When Y_Sc in cubic scandium oxide (Ia-3) (24d Wyckoff site, 6-fold oxygen coordination, average distance 2.12 Å, chemical potentials equal to those of the pure elements) is calculated with rev-vdW-DF2 with HSE06 band edges (remark: not checked against measurements), the formation energy with Fermi level in mid gap is 0.30 eV and the most stable charge with Fermi level in mid gap is 0.00 e.

We ran rev-vdW-DF2 with HSE06 band edges on B on O's site in bixbyite In2O3 (Ia-3) (with the pure elements as reservoirs) (remark: an unsure finite-size correction; not checked against measurements) and found that its formation energy with Fermi level in mid gap is -0.99 eV and its most stable charge with Fermi level in mid gap is 5 e.

When Ir_Ti in rutile titanium dioxide (chemical potentials referenced to the elemental phases) is calculated with HSE06 (remark: a hybrid suits this metal reservoir poorly; not checked against measurements), the formation energy with Fermi level in mid gap is 7.62 eV, the most stable charge with Fermi level in mid gap is 0.00 e, the formation energy with Fermi level at valence band top (charge +3) is 4.70 eV, the formation energy with Fermi level at valence band top (charge +2) is 5.08 eV, the formation energy with Fermi level at valence band top (charge +1) is 6.08 eV and the formation energy with Fermi level at valence band top (charge 0) is 7.62 eV.

When Fe_Ge in cristobalite-like germanium diselenide (I-42d) (chemical potentials referenced to the elemental phases) is calculated with r2SCAN+rVV10 with HSE06 band edges (remark: not checked against measurements), the formation energy with Fermi level in mid gap is 0.50 eV and the most stable charge with Fermi level in mid gap is -1 e.

When P_i in sphalerite zinc selenide (chemical potentials referenced to the elemental phases) is calculated with r2SCAN with HSE06 band edges + a polaron self-interaction correction (remark: a lower state may be missing; not checked against measurements), the formation energy with Fermi level in mid gap is 3.41 eV and the most stable charge with Fermi level in mid gap is 0.00 e.

When K_i in zircon (ZrSiO4) (chemical potentials referenced to the elemental phases) is calculated with rev-vdW-DF2 with HSE06 band edges (remark: a lower state may be missing; not checked against measurements), the formation energy with Fermi level in mid gap is 4.31 eV and the most stable charge with Fermi level in mid gap is 1 e.

When interstitial N in cubic BAs (F-43m) (with the pure elements as reservoirs) is calculated with r2SCAN with HSE06 band edges (remark: a lower state may be missing; not checked against measurements), the formation energy with Fermi level in mid gap is 3.60 eV and the most stable charge with Fermi level in mid gap is 0.00 e.

When interstitial H in cubic Y2O3 (Ia-3) (with the pure elements as reservoirs) is calculated with rev-vdW-DF2 with HSE06 band edges (remark: a lower state may be missing; not checked against measurements), the formation energy with Fermi level in mid gap is 0.23 eV and the most stable charge with Fermi level in mid gap is 1 e.